crystal & symmetry & method & remark & mixing energy relative to BaRuO3 and SrRuO3 in the P63/mmc structure [meV/atom] \\
\hline
ordered Ba0.5Sr0.5RuO3 & P63/mmc, No. 194 & rMS-RPBEl & doubtful: it includes the strain energy of another functional's geometry & 5.542 \\